Computed values

Formula & System & Theory & Remark & Result \\
\hline
bare, unpassivated (110) In$_{0.5}$Ga$_{0.5}$As & O atom (bonded to H and C) of intact adsorbed acetic acid, θ = 0.69 nm⁻² & r²SCAN on r²SCAN+rVV10 geometries & the alloy is an ordered stand-in; less sure, as electrons probably drifted into a level that the hole pulls down & Bader charge of O (with the core hole, counting its charge) -0.74 e; adsorbate's gain of Bader electrons with the core hole (which overstates the charge transfer) 0.34 \\
adsorbate-free Pt (111) facet & O atom (in C5O5W; bonded to C; O-C 1.16 Å; one of 4 alike) of the adsorbed product of the step W(CO)6 → W(CO)5* + CO*, θ = 0.94 nm⁻² & r²SCAN on r²SCAN+rVV10 geometries & the program warned about the relaxation's electronic state; the product may have lower forms & Bader charge of O (ground state) -1.11 e; Bader charge of O (with the core hole, counting its charge) -0.72 e; adsorbate's gain of Bader electrons with the core hole (which overstates the charge transfer) 0.85; range of the initial-state O 1s shifts over the like atoms (highest less lowest) 0.83 eV \\